According to r2SCAN+rVV10, CsAuO (space group I4/mmm) has a calculated minimum direct band gap with spin-orbit coupling of 1.46 eV.